* Ti2TaVGe4Si4 in C222: DFT (LDA) (remark: doubtful: it includes the strain energy of another functional's geometry) mixing enthalpy with respect to F222 TiTaGe2Si2 and F222 TiVGe2Si2 1.469 meV atom⁻¹